First-principles data

compound	case	theory	remark	result
a-HfO2 with OH at 6.7 per nm², then chlorine-substituted (Cl for OH, 6.7 per nm²)	recoil ejection of HfCl from the surface, outward normal recoil of the whole HfCl group, 2 Hf-O and 3 Hf-Cl bonds to the surface, Hf 2.37 Å below the highest atom, 1.19 nm² cell at 0 K	RPBE on r2SCAN geometries	not checked against measurements; a learned potential made the glass	frozen-atom removal energy (to take neutral HfCl far away with every atom frozen) 15.93 eV
F/Al(100) at a coverage of 0.8 atoms/nm²	recoil ejection of Al from the surface, out-of-plane outward kick to Al, surface bonds 8 Al-Al and 1 Al-F, 1.16 Å below the highest atom, 1.27 nm² cell, T 0 K	DFT (r2SCAN)	this method missed its lab check on differences between elements' cohesive energies	frozen-atom removal energy (to take neutral Al far away with every atom frozen) 4.48 eV
Si(110) with singly terminated top-layer atoms (7.2 per nm² carrying F instead of H, any others keeping H)	recoil ejection of F from the surface, 1.25 nm² slab at 0 K, F launched along the outward normal from 0.03 Å below the top atom, 1 bond to substrate Si	DFT (r2SCAN)	this method missed its lab check on differences between elements' cohesive energies	frozen-atom removal energy (to take neutral F far away with every atom frozen) 5.66 eV